{"formula": "Na_Ir in a-Ir45Ta55", "case": "sample mean, one value per site", "xc": "PBEsol on r2SCAN geometries", "remark": "not checked against measurements; a learned potential made the glass; only 2 sites gave a value; sites were chosen for an easy hop of the host's atom", "binding energy with an adjacent iridium vacancy, positive when binding is favorable [eV]": 0.03}
{"formula": "Mg replacing Co at the coincident-site interface formed by Si-terminated CoSi2(111) and β-Si3N4(0001)", "case": "one solute per 0.49 nm² of interface, lattice-matched at 4:1 surface cells with a 0° twist, mismatch strain of -1.2% and -1.2% taken up by Si3N4", "xc": "DFT-r2SCAN", "remark": "not checked against measurements; an idealized interface, with no sites tried inside the Si3N4; depends on the coverage, as the cell is narrow; the fracture surfaces are metastable; includes a transfer of charge that parted faces wouldn't have", "free-surface segregation energy from its most stable form, off the lattice sites beside an empty Co site, in bulk CoSi2 (negative if bound) (solute on the Si3N4 fracture surface) [eV]": -3.29}
{"formula": "cobalt metal", "sg": "P63/mmc, No. 194", "case": "randomly located boron interstitial defects (B_i), defect-to-lattice-site ratio 12.0:100, initial spin moments aligned parallel", "xc": "DFT-PBEsol", "remark": "from only two cells; many defects may have changed form on relaxing; a cell changed shape, which a film might not allow", "RMS atomic displacement from lattice sites [Å]": 0.34, "greatest principal strain in any simulation cell with respect to the perfect crystal of equal volume, uncertain by ≤2 points [%]": 4.5, "average CN (interstitial–Co)": 7.3}
{"formula": "NH2-terminated α-cristobalite SiO2(101) (4.9 NH2/nm²)", "case": "band of the antisymmetric Hf-Cl stretch of Cl bonded to Hf (mixed with the symmetric Hf-N stretch of NH2 bonded to Hf and Si; one mode per cell) at the reacting site after the step N-H* + HfCl4 → N-HfCl3* + HCl, lateral cell size 1.6 nm²", "xc": "r2SCAN+rVV10", "remark": "one of several forms of this termination; the product may have lower forms", "mean length of the bonds involved in the stretch [Å]": 2.415, "Cartesian interatomic force constant along the bond [eV/Å²]": 8.7}
{"formula": "hydroxylated (-111) face of monoclinic-phase HfO2 bearing 2.3 terminal and 2.3 bridging OH groups per square nanometer", "case": "C atom (bonded to 4 C) of intact adsorbed dicobalt hexacarbonyl tert-butylacetylene, coverage = 0.76/nm2", "xc": "r2SCAN ΔSCF on r2SCAN+rVV10 geometries", "remark": "not checked against measurements", "initial-state part of the C 1s shift (relative to C bonded to 4 C in gaseous CCTBA) [eV]": 0.62}
{"formula": "polar o-HfO2 with 6.25% of the cations replaced by La and 1.56% of the O sites left vacant as compensation", "case": "(111) epitaxial film, biaxial strain of -1%, alloy modelled by one Hf30La2O63 SQS, spatially uniform switching via a tetragonal structure", "xc": "DFT-r2SCAN", "remark": "the same calculation in r2SCAN+rVV10 missed its lab check; the tetragonal structure is distorted; real films switch at far lower fields", "intrinsic coercive field from the maximum slope of the switching path, forward [MV/cm]": 10.7, "backward intrinsic coercive field (maximum-slope estimate from the switching path) [MV/cm]": 9.6}
{"formula": "InGaAs2", "case": "lattice In atom given an initial recoil energy, [-0.52 -0.3 1] kick in CuAu-ordered zinc blende, 144-atom cell, T = 0 K, struck atom bonded to 4 As, 24° from the nearest bond, line passing 1.1 Å from the As atom 2.4 Å ahead", "xc": "r2SCAN molecular dynamics", "maximum excursion d_max of the primary knock-on atom (PKA) following a recoil of 6.91 eV [Å]": 1.91, "maximum excursion d_max of the primary knock-on atom (PKA) following a recoil of 8.29 eV [Å]": 2.27, "maximum excursion d_max of the primary knock-on atom (PKA) following a recoil of 9.95 eV [Å]": 2.57, "maximum excursion d_max of the primary knock-on atom (PKA) following a recoil of 11.9 eV [Å]": 2.85, "maximum excursion d_max of the primary knock-on atom (PKA) following a recoil of 14.3 eV [Å]": 3.14, "maximum excursion d_max of the primary knock-on atom (PKA) following a recoil of 15.7 eV [Å]": 3.27}
{"formula": "bixbyite In2O3", "sg": "Ia-3", "case": "Rh on In's site, charge +1, spin 1/2, on the In site with 6 O at a mean 2.18 Å, about Ci symmetry, nucleus: Rh with 6 O at 1.99 to 2.05 Å, part of the defect and with the most spin", "xc": "DD-PBE0 on HSE06 geometries", "∫(ρ↑ − ρ↓) dV over the atom's Voronoi cell [electrons]": 0.758}
{"formula": "metallic rhodium", "sg": "Fm-3m, No. 225", "case": "suspended (111)-oriented film, 3.95 nm in thickness,, 18-layer slab", "xc": "RPBE on rescaled r2SCAN geometries", "remark": "functionals differ widely on its moments", "max. site magnetic moment [Bohr magnetons]": 0.00}
{"formula": "single V atom on suspended 1H-MoS2 monolayer with three S-column vacancies surrounding a single ring", "xc": "RPBE on r2SCAN+rVV10 geometries", "remark": "not checked against measurements; leaving the opening costs more", "out-of-plane migration barrier through the layer from the landing site [eV]": 1.77}
{"formula": "Al2Sc", "sg": "Fd-3m", "case": "free-standing 2.84 nm thick (111) film, 25 atomic layers, both faces Al-terminated and cut 1.64 Å above the next Sc layer", "xc": "DFT-r2SCAN", "DOS at E_F [states/(eV atom)]": 0.504}
{"formula": "Ge(100)-(2×1):Cl (one Cl per dimer atom) with 3.1 O per nm² adsorbed", "case": "removal of one surface atom as GeO(g), lateral cell area of 1.28 nm²", "xc": "r2SCAN+rVV10", "remark": "not checked against measurements; a rebuilt layer, which a real surface needn't reach; an upper bound", "removal energy at the easiest site found, with any ligands taken from the surface [eV]": 3.42}
{"formula": "Na_Zr in a-Zr41Si11N48", "case": "sample mean, one value per site", "xc": "PBEsol on r2SCAN geometries", "remark": "not checked against measurements; a learned potential made the glass", "ΔE_sub, reference: bulk Na, bulk Zr [eV]": 2.96}
{"formula": "otherwise H-covered Si(110)", "case": "reaction PH3(g) → PH2* + H* (dissociative adsorption) at two top atoms that face each other across a trough (bare Si and bare Si), 1.25 nm² cell", "xc": "ωB97M-V//r2SCAN+rVV10", "remark": "not checked against measurements", "E_ads of the unreacted molecule (negative = bound) [eV]": -1.21, "reaction energy relative to the separated reactants [eV]": -2.87}
{"formula": "indium gallium oxide (amorphous, 1 In per 5 Ga)", "case": "O atom (bonded to 1 In and 2 Ga; 3.05 Å from the defect) at an O vacancy holding one H (charge +1; as H on metal; the missing O was bonded to 3 Ga; nearest metals Ga at 1.7 Å, Ga at 2.1 Å, Ga at 2.2 Å, Ga at 3.4 Å and Ga at 3.6 Å)", "xc": "DFT-r2SCAN", "remark": "such values missed their lab check; a learned potential made the glass; the structure isn't a minimum in HSE06", "¹⁷O QCC (C_Q) [MHz]": 6.18, "electric-field-gradient (EFG) asymmetry η": 0.33}
{"formula": "Ta adatom on bare NiAl(110)", "xc": "transition-state theory on RPBE with r2SCAN+rVV10's prefactor", "remark": "the same calculation in r2SCAN+rVV10 missed its lab check on barriers", "hopping rate per path in the second easiest direction at 25 °C [s⁻¹]": 0.0010, "hopping rate per path in the second easiest direction at 100 °C [s⁻¹]": 1.4, "hopping rate per path in the second easiest direction at 250 °C [s⁻¹]": 5400, "hopping rate per path in the second easiest direction at 400 °C [s⁻¹]": 530000}
{"formula": "amorphous InGaZnO4 with 6.9 OH groups/nm²", "case": "C atom (in C6H15O3Ti; bonded to H, O and 2 C; one of 2 alike) of the adsorbed product of the step O-Ti(OiPr)3* + H2O → O-Ti(OH)(OiPr)2* + iPrOH (earlier: Ti(OiPr)4 binds at O-H and loses OiPr as iPrOH), coverage = 0.86/nm2", "xc": "PBEsol ΔSCF on r2SCAN+rVV10 geometries", "remark": "its lab check passed, but had no case like this; one small patch, and a learned potential made the glass; the surface is metastable, as it has a lower form; the product may have lower forms", "C 1s binding energy (referenced to the vacuum level of the adsorbate-free surface, calibrated to one measured line) [eV]": 291.36}
{"formula": "Mo atom inserted into amorphous Na2Si2O5", "case": "charge +2 e, most stable site in each amorphous cell, cell-averaged", "xc": "DFT-r2SCAN", "remark": "a learned potential made the glass", "Bader charge of Mo [e]": 1.40, "total magnetic moment [Bohr magnetons]": 4}
{"formula": "dissociation of adsorbed AlI3 into adsorbed AlI2 and I on the Cl-covered, Al-terminated Al3Ti(110) surface (10.0 Cl nm⁻²)", "case": "simulation cell of 1.4 nm² in the surface plane", "xc": "optB88-vdW//rev-vdW-DF2", "remark": "the same calculation in rev-vdW-DF2 missed its lab check on clean surfaces' barriers; the layer has a lower arrangement that the search missed; the surface itself rearranges; may include a further rebuilding of the surface", "energy of the activated complex relative to the reactant in the gas phase [eV]": 0.26}
{"formula": "4H-carborundum", "sg": "P63mc, No. 186", "case": "K_{C} defect, 4H, C(h) site, charge state +1, 2 unpaired electrons, free-carrier scattering neglected, defect concentration 1×10²⁰ cm⁻³", "xc": "PBEsol (partly with r2SCAN force constants) + T-matrix and Boltzmann transport", "remark": "the same calculation in r2SCAN missed its lab check on dopants that give free carriers; the defect's scattering is probably a little low; leaves out scattering by the defect's spin or reorientation; from a small supercell, whose images affect the defect strongly; sensitive to a small gap between the defect's levels", "⟨τ_ph-def⁻¹⟩ at 2 THz [ns⁻¹]": 2.4, "⟨τ_ph-def⁻¹⟩ at 3 THz [ns⁻¹]": 400, "⟨τ_ph-def⁻¹⟩ at 4 THz [ns⁻¹]": 58, "⟨τ_ph-def⁻¹⟩ at 6 THz [ns⁻¹]": 57, "⟨τ_ph-def⁻¹⟩ at 8 THz [ns⁻¹]": 150, "⟨τ_ph-def⁻¹⟩ at 12 THz [ns⁻¹]": 140}
{"formula": "β-Si3N4(0001) with 6.0 NH2 and 6.0 NH per nm²", "case": "N atom (in C2H10N3Si; bonded to 2 H and N) of the adsorbed product of the step N-SiH(NMe2)2* + N2H4 → N-SiH(NMe2)(NHNH2)* + HNMe2 (earlier: SiH(NMe2)3 binds at N-H and loses NMe2 as HNMe2), coverage 0.67 per nm²", "xc": "HSE06 ΔSCF on r2SCAN+rVV10 geometries", "remark": "its lab check passed, but had no case like this; the product may have lower forms", "N 1s binding energy (referenced to the vacuum level of the adsorbate-free surface, calibrated to one measured line) [eV]": 403.82, "N 1s BE shift from the substrate signal [eV]": 3.38}
{"formula": "the intermediate in the aqueous cleavage of the Hf-N bond of HfF3-NH2 (a cluster model of the oxidised surface of a nitride of Hf) by H3PO4", "case": "3 further explicit waters, etchant at 1 mol/L, a path on which the metal first binds the new group; at this point: with the bond whole and a new group other than water on the metal", "xc": "ωB97M-V/SMD//B3LYP-D4", "Wiberg bond index of the Hf–N bond to the leaving group": 0.35, "IAO net charge q(Hf) of the central atom [e]": 1.87, "leaving-nitrogen IAO charge [e]": -0.81}
{"formula": "reaction SiH2I2* → SiH2I* + I* on Si-terminated PtSi(011) (axes b < a < c) precovered with 3.8 CH3 per nm²", "case": "simulation cell of 1.58 nm² in the surface plane", "xc": "RPBE//rev-vdW-DF2", "remark": "the reactant is unbound in this method, so this means little", "activation energy (E_a) relative to the adsorbed reactant state [eV]": 0.35}
{"formula": "hydroxylated (0001) surface of wurtzite ZnO with 5.6 bridging OH groups per nm²", "case": "C atom (bonded to O and Mo; one of 5 alike) of intact adsorbed Mo(CO)6, coverage = 0.92/nm2", "xc": "HSE06 ΔSCF on r2SCAN+rVV10 geometries", "remark": "its lab check passed, but had no case like this; the slab has an unscreened polarization field; the slab's own field lowers the top's lines by roughly 0.2 eV against the substrate's; a bond of the surface opens", "C 1s binding energy (referenced to the vacuum level of the adsorbate-free surface, calibrated to one measured line) [eV]": 290.14}